crystal	symmetry	system	method	remark	result
Pb5SSe2Te2	C2/m	(010) surface, 8.8 Å film	DFT-PBEsol	-	calculated band-gap energy 0.92 eV
Ca4Au3Sb	I4/mmm, No. 139	Ag_{Au} defect (14-fold site), 1-in-12 replacement	DFT-r2SCAN	-	energy of substitution 0.93 eV
RhClI2	C2/m	-	DFT-r2SCAN	-	calculated band-gap energy 1.20 eV
Ti2Se3(10-11) surface	R-3c, No. 167	t_film = 10.3 Å	DFT-PBEsol	-	work function φ 5.03 eV
SrMgAg5	I-4m2	neutral H interstitial, 28-atom cell	DFT-r2SCAN	-	DOS near E_F (about ±0.4 eV) 0.333 states/eV per atom
Mn (manganese metal)	P63/mmc, No. 194	(0001)-oriented surface, t_film = 9.9 Å	WC	doubtful: it includes the strain energy of another functional's geometry	surface energy 2.98 J m⁻²
HfRuPdGa	I-4m2, No. 119	-	PET-OMAD-S (machine-learned potential)	-	compression modulus 182 GPa
VW2GeSi5	I4mm, No. 107	-	DFT-PBEsol	-	lowest Γ-point phonon frequency excluding acoustic modes (imaginary reported as negative) 112.9 cm^-1
WMo2Cr	F-43m, No. 216	-	PBEsol+SOC	doubtful	total magnetic moment per atom 0.05 μB/atom
Sc10Ga3Bi3	P-62m, No. 189	O_{i}^× defect, 32-atom host supercell, chemical potentials taken from the elemental phases	DFT-PBEsol	-	energy of formation -5.89 eV
CoPdNi2(11-20) surface	R3m, No. 160	t_film = 7.7 Å	WC	-	work function φ 4.46 eV
PbSnSSe	R-3m, No. 166	-	DFT-r2SCAN	-	volume 27.0 A^3/atom
CoRhAs2	P21/m	(010) surface, 7.0 Å film	WC	doubtful	DOS near E_F (about ±0.2 eV) 0.650 states/eV per atom
Cs2NaScH6(110) surface	Fm-3m, No. 225	t_film = 12.5 Å	rSCAN	-	electron affinity 2.13 eV
VMn2As	Fm-3m, No. 225	P_{As} defect, 1-in-8 replacement	r2SCAN+SOC	-	energy of substitution -0.99 eV
HfVS2Te2	P2/m	-	HSE06+D3(BJ)	-	DOS near E_F (about ±0.4 eV) 0.301 states/eV per atom; spin polarisation in the vicinity of the Fermi level 43.41 %; largest local spin magnetic moment μ_spin 1.729 μB
BaLaAu4	I-4m2	(100) surface, 8.4 Å film	DFT-HSE06	doubtful: it includes the strain energy of another functional's geometry	surface energy 0.70 J m⁻²
Hf2V3Fe	R-3m, No. 166	Ta_{Hf} defect, 1-in-8 replacement	DFT-HSE06	doubtful: it includes the strain energy of another functional's geometry	energy of substitution -0.44 eV
Tl2PdFBr3	Amm2, No. 38	I_{Br} defect (site 1 of 2), 1-in-12 replacement	r2SCAN+rVV10	-	energy of substitution 0.39 eV
Cr2Ag2SbS6	C2/m, No. 12	-	TM	-	calculated band-gap energy 0.28 eV
Ti5Ge2Bi	Fmmm, No. 69	-	DFT (LDA)	-	DOS near E_F (about ±0.4 eV) 1.077 states/eV per atom
Na2TlFeO4	P2/m	Hf substituting for Tl, 1 in 4	DFT-HSE06	doubtful: the run may have ended in a false, metastable or unconverged electronic or spin state	calculated largest gap near E_F 2.478 eV; calculated HOMO-LUMO gap 0.000 eV; cell spin magnetic moment 0.000 μB; largest local spin magnetic moment μ_spin 4.101 μB
Ba2OHI(100) surface	C2/m, No. 12	t_film = 6.1 Å	MACE-MPA-0 (machine-learned potential)	-	surface energy 0.34 J m⁻²
HfMoSi	Pnma, No. 62	-	DFT-PBEsol	-	formation enthalpy -0.75 eV atom⁻¹